First-principles data

alpha-Al2O3 [R-3c], N on O's site, charge 0, spin 1/2, about C2 symmetry, nucleus: N with 4 Al at 1.89 to 2.02 Å, part of the defect and with the most spin | DFT-HSE06 | principal component of A(¹⁴N) with the smallest absolute value -19.2 MHz | ¹⁴N HFC principal value Aii (second largest in magnitude) -19.3 MHz | A(¹⁴N) principal value (largest in magnitude) 95.7 MHz | core polarisation term of the ¹⁴N isotropic HFCC -37.3 MHz
aqueous scission of the silicon–nitrogen bond in Si(CH₃)(OH)₂-NHSiH₃ (a molecular model for SiCN) by HF in the presence of H₃O⁺, extra explicit H2O: 3, etchant: 1 mol/L, preassociated, mechanism: associative | r2SCAN-D4/SMD//B3LYP-D4 (remark: this method missed its lab check; in ωB97M-V/SMD it lies below a neighboring minimum, so is no barrier from that side) | free energy of the hydrogen-transfer transition state TS2 with respect to the isolated reactants at 25 °C -6.3 kJ mol⁻¹ | ΔG‡ for Si-N cleavage with H transfer via TS3 measured from the separated reactants at 25 °C -8.6 kJ mol⁻¹
Cu [Fm3̄m], decohesion at a (111) layer of indium atoms substituting for copper, Γ_In = 4.52 nm⁻² (1 per 4 primitive 2D cells), cell charge q = 0, cut between atomic planes spaced by 2.06 Å, post-cleavage state with In on the geometry-optimized surface | DFT-r2SCAN | partial charge on indium from Bader analysis 0.36 e | shortest indium-copper distance 2.623 Å | signed perpendicular distance Δz of In above the outermost atom of the host 0.70 Å
reaction SiF₂(SiH₃)₂ + S(O)₂(OH)(OOH) → SiF₂(SiH₃)(OSiH₃) + H₂SO₄ in aqueous solution, in pure water, 1 M undissociated molecules, continuum solvation only | PBE0-D3(BJ)/SMD//B3LYP-D4 (remark: checked against only a few measurements) | Gibbs free energy of reaction at 25 °C -545.6 kJ mol⁻¹
single WS₂ sheet, recoil ejection of S from the surface, kick 25° from the outward normal at a random open azimuth to the S atom, which has 3 S-W bonds to the surface and is outermost, 1.39 nm² cell at 0 K, one trajectory after a recoil of 6.614 eV | r2SCAN molecular dynamics | magnetization integrated over the atomic spheres of the S at 234.42 fs 1.12 μ_B
Σ51 (551)[1-10] symmetric tilt grain boundary in diamond-cubic Ge | DFT-r2SCAN | distance of closest approach between Ge atoms 2.39 Å
amorphous gallium-zinc oxide (5:1 Ga:Zn), Zn atom (neighbours O at 1.96, 1.96, 2.00 and 2.12 Å; H at 1.93 Å; nearest metal Ga at 2.83 Å; 1.93 Å from the defect) at interstitial H (charge 0; as H on metal; nearest metals Zn at 1.9 Å, Ga at 2.2 Å, Ga at 2.8 Å, Ga at 2.9 Å and Ga at 3.0 Å) | HSE06 on r2SCAN geometries (remark: a learned potential made the glass; this form is never the stable one in HSE06) | s-projected atomic spin population (PAW sphere) -0.007 electrons | l = 1 projected spin population in the atom's PAW augmentation sphere 0.000 electrons | nd↑ − nd↓ in the atom's PAW sphere 0.030 electrons
ferroelectric orthorhombic HfO₂, O vacancy next to an O vacancy (VO–VO), charge -1, spin 1/2, on the O site with 4 Hf at a mean 2.18 Å and the O site with 4 Hf at a mean 2.18 Å, about C1 symmetry, nucleus: Hf with 5 O at 2.04 to 2.26 Å, 3.26 Å from the atom with the most spin | PBEsol on HSE06 geometries (remark: hardly checked against measurements for such a metal; this charge is never the stable one; the electron may be partly the host's own; the orbital term is left out, and may be large; the isotropic part lacks core polarization) | ¹⁷⁷Hf isotropic hyperfine parameter a_iso 74.2 MHz | ¹⁷⁷Hf anisotropic hyperfine parameter b (A∥ = a + 2b) 5.91 MHz
(111) surface of silicon with every outermost atom terminated by a single hydrogen atom, etch step (*Si)SiI3 + HCl(g) → *SiH + SiI3Cl(g) (HCl breaking the last Si-Si back bond), cell area 1.15 nm² | r2SCAN+rVV10 | ΔZPE‡ (relative to the adsorbed state) -0.08 eV | ZPE(TS) − ZPE(separated reactants) -0.05 eV | zero-point energy correction to the adsorption energy prior to reaction 0.03 eV | zero-point energy correction to the reaction energy from separated reactants to separated products 0.05 eV
isolated K⁰–K⁰ atom pair, lowest electronic state found, classical scattering, repulsive part of the potential, vs. center-of-mass energy | scalar-relativistic Hartree-Fock (remark: not checked against measurements) | cross section for momentum transfer at an energy of 100 eV 4.02 Å² | cross section for momentum transfer at an energy of 300 eV 2.12 Å² | cross section for momentum transfer at an energy of 1000 eV 0.946 Å² | cross section for momentum transfer at an energy of 3000 eV 0.408 Å²
CF on θ = 0.25 ML O (fcc hollows, 2×2) on Ir(111), non-dissociative adsorption, θ = 0.98 nm⁻² | RPBE (remark: not checked against measurements; at best metastable, as a reacted form is lower in r2SCAN+rVV10; a bond of the surface opens) | binding energy to the surface (negative if bound) -4.99 eV
α-cristobalite SiO₂(101) with 4.9 Q3 silanols (single Si-OH) per nm², reaction O-SiPh(OMe)2* + H2O → O-Si(OH)(OMe)2* + C6H6 (co-reactant's ligand exchange; following O-H* + SiPh(OMe)3 → O-SiPh(OMe)2* + MeOH; the grafted Si is bonded to one O of the surface), 1.63 nm² supercell | HSE06-D3(BJ)//r2SCAN+rVV10 (remark: r2SCAN+rVV10 missed its lab check on barriers) | Ea (relative to the adsorbed state) 2.30 eV | ETS − E(separated reactants) 1.56 eV | Eb,rev referenced to the adsorbed products 2.68 eV
H adsorbed on clean InP(110), coverage 8.2 nm⁻², reaction H(g) → H(surface), 1.47 nm² supercell | HSE06//r2SCAN+rVV10 (remark: r2SCAN+rVV10 missed its lab check on metals) | mean ΔE_rxn from zero up to this coverage -2.50 eV
Ga₂O₃ in the amorphous state, O atom (bonded to 3 Ga; 3.95 Å from the defect) at interstitial H (charge -1; as H on metal; nearest metals Ga at 1.5 Å, Ga at 2.9 Å, Ga at 2.9 Å, Ga at 3.0 Å and Ga at 3.0 Å) | HSE06 on r2SCAN geometries (remark: such values missed their lab check; a learned potential made the glass; usually not the lowest form at this charge; includes a lasting rearrangement of the glass) | electric quadrupole coupling constant C_Q of the O-17 nucleus 6.54 MHz
first intermediate in the aqueous cleavage of the Sn-O bond of Sn(OH)3-OSn(OH)2CH3 (a cluster model of a tin-oxo resist) by HF, 3 further explicit waters, etchant at 1 mol/L, a path on which the metal first binds the new group; at this point: with the bond whole and a new group other than water on the metal | ωB97M-V/SMD//B3LYP-D4 | Wiberg bond index (WBI) for the Sn-O bond to the departing group 0.57 | IAO partial charge of the central Sn 1.96 e | leaving O atom charge (IAO) -1.05 e | Wiberg index of the Sn–F bond just formed 0.44
aqueous conversion of [Ge(HO2)(OH)3(H2O)] (trigonal bipyramidal, singlet, ligand bound by 1 O, protonated at O) to [Ge(HO2)(OH)3] (tetrahedral, singlet, ligand bound by 1 O, protonated at O), balanced by liquid water; ligand, in any protonation state: peroxide | ωB97M-V/SMD//B3LYP-D4 with 12 explicit outer waters and a learned potential's vibrations (remark: not checked against measurements; unsure by about 10 kJ/mol) | standard Gibbs energy change at 25 °C 20.0 kJ mol⁻¹
In-Ga-Zn oxide (amorphous, 1:1:2 metal atomic ratio), O atom (neighbours Zn at 1.94 Å (which has 4 O), Zn at 1.97 Å (4 O), Zn at 1.99 Å (4 O), In at 2.25 Å (6 O)), quenched structure 3, no defects | HSE06 ΔSCF on r2SCAN geometries (remark: not checked against measurements; a learned potential made the glass) | O 1s XPS binding energy shift vs. the mean over O atoms in the defect-free film -0.02 eV
isolated Pd atom on a single MoS₂ layer, non-reacted adsorption configuration | DFT-PBEsol (remark: the same calculation in r2SCAN+rVV10 missed its lab check) | adatom adsorption energy vs. free atom, sign chosen so that positive means bound 2.78 eV
hydrogenated amorphous carbon with 36 atomic percent hydrogen (simulated as C₉₆H₅₄), one NH3 molecule | rev-vdW-DF2 on r2SCAN+rVV10 geometries (remark: not checked against measurements; the glass is a bond-switching model; for the intact gas, which may also react with the glass) | permeation energy barrier ΔE_perm (top of the easiest pathway through the glass, with the free gas as zero), median value for 5 cells 1.63 eV | diffusion energy barrier ΔE_diff (top of the easiest pathway through the glass, with the lowest-energy site as zero), median value for 5 cells 1.97 eV
Σ9 (110) twist grain boundary in bcc W | RPBE (remark: the same calculation in r2SCAN missed its lab check) | GB energy 1.415 J/m^2
CaAuBi [F-43m], r2SCAN structure | r2SCAN+SOC + Boltzmann transport with a constant relaxation time (remark: the same calculation in r2SCAN missed its lab check on Hall coefficients for a constant mean free path; without dispersion, so weakly bound layers or chains may lie too far apart) | normal Hall coefficient at 295 K (low field, negative for n-type conduction) -77.8 ×10⁻¹⁰ m³/C
PF₃ adsorbed on Ru(0001) already carrying 5.9 P adatoms per square nanometre, supercell area of 1.02 nm² | rev-vdW-DF2 (remark: the surface itself rearranges; an adsorbed state may be short-lived) | net QTAIM charge on the adsorbate -0.07 e | adsorption-induced work function change 0.07 eV | highest harmonic vibrational frequency of the adsorbate 807 1/cm
the reactant complex of the gas-phase ligand exchange SiH3N(CH3)2 + Al(C2H5)3 → SiH2(CH2CH3)(N(CH3)2) + AlH(C2H5)2, singlet | ωB97X-D3(BJ) | Si–H distance (bond broken in the reaction) 1.48 Å | Mayer bond order of the Si–H bond broken in the reaction 0.95 | Al–C distance (bond broken in the reaction) 1.99 Å | Mayer bond order of the Al–C bond broken in the reaction 1.03 | d(Si–C) for the bond formed by the reaction 3.41 Å | Si-C Mayer bond order (bond formed by the reaction) 0.00
reaction cyclo[CH(SiH₂)CHCHCHCH]* → cyclo[CH(SiH)CHCHCHCH]* + H* on Si-terminated CoSi₂(111) | harmonic transition-state theory on r2SCAN+rVV10//rev-vdW-DF2 (remark: the same calculation in rev-vdW-DF2 missed its lab check on barriers) | log10 of the forward rate coefficient in s⁻¹ at 200 °C 10.5 | log10 of the forward rate coefficient in s⁻¹ at 300 °C 11.1 | log10 of the forward rate coefficient in s⁻¹ at 400 °C 11.5 | log₁₀(k_−1/s⁻¹), reverse step, per site with θ = 1 for each reacting adsorbate, T = 300 °C 6.7
gaseous Ir(CO)3, name: tricarbonyliridium | ωB97X-D3(BJ) | zero-point vibrational energy (ZPVE) 0.657 eV | lowest harmonic vibrational frequency 40 1/cm | highest ν_harm 2199 1/cm
isolated neutral C–Xe atom pair, lowest-energy state found, with respect to the isolated atoms | scalar-relativistic ωB97M-V (remark: not checked against measurements) | interaction energy at a separation of 0.45 Å 944.4 eV | interaction energy at a separation of 0.5 Å 708.2 eV | interaction energy at a separation of 0.6 Å 410.6 eV | interaction energy at a separation of 0.7 Å 250.8 eV | interaction energy at a separation of 0.8 Å 162.3 eV | interaction energy at a separation of 0.9 Å 108.7 eV
EtCOOH adsorbed on bare NiAl(110), coverage 1.08 per nm², intact | rev-vdW-DF2 (remark: the same calculation in r2SCAN+rVV10 missed its lab check) | binding energy to the surface (negative if bound) -0.90 eV
gaseous TaCl2(OH), name: dichloro(hydroxo)tantalum | binary-encounter-Bethe (BEB) theory on Hartree-Fock orbitals with an ωB97M-V threshold (remark: not checked against measurements; Hartree-Fock's electronic state may differ from DFT's; a ground state's spin is unsure; spin-contaminated) | total ionisation cross section σ_ion for 8 eV electrons 0.165 Å² | total ionisation cross section σ_ion for 10 eV electrons 0.705 Å² | total ionisation cross section σ_ion for 12 eV electrons 1.18 Å² | total ionisation cross section σ_ion for 15 eV electrons 2.47 Å² | total ionisation cross section σ_ion for 20 eV electrons 5.47 Å² | total ionisation cross section σ_ion for 30 eV electrons 9.27 Å²
N₂H₄* → NH₂NH* + H* on Rh(111) precovered with 3.0 CH₂CHCH₂/nm², supercell area of 1.01 nm² | RPBE//rev-vdW-DF2 | activation energy from the adsorbed reactant 0.92 eV | reverse Ea relative to isolated adsorbed products 1.03 eV | transition-state energy relative to that on the clean surface, both referenced to the gas phase 0.68 eV
InAs (F-43m) with Bi on 6.25% of the As sites (1.1×10²¹ cm⁻³), periodic array of neutral dopants, at the undoped r2SCAN+rVV10 lattice, no spin-orbit coupling | HSE06 on r2SCAN geometries (remark: not checked against measurements) | ΔE_VBM (doped minus undoped, host cores aligned) 0.123 eV | valence-band-edge spectral weight after doping 93 % | atom-projected weight of Bi at the valence band edge EV 11 % | ΔE_CBM (doped minus undoped, host cores aligned) 0.048 eV | spectral weight retained by the conduction band edge 98 % | Bi character at the bottom of the conduction band 2.6 %
antipolar orthorhombic (Pbca) ZrO2 with Cd on 6.25% of the cation sites and compensating vacancies on 3.12% of the O sites, stress-free, one quasi-random Zr30Cd2O62 cell | DFT-r2SCAN (remark: not checked against measurements) | shortest pseudocubic lattice parameter 5.041 Å | bpc (apc ≤ bpc ≤ cpc) 5.134 Å | length of the longest pseudocubic cell edge 5.279 Å
the reaction TaCl5* + SiI3* → TaCl4* + SiClI3* on Si-terminated TaSi2(10-12) | r2SCAN+rVV10//rev-vdW-DF2 (remark: this method puts whole depositions too far uphill) | reaction energy E_rxn, non-interacting separate adsorbates 0.93 eV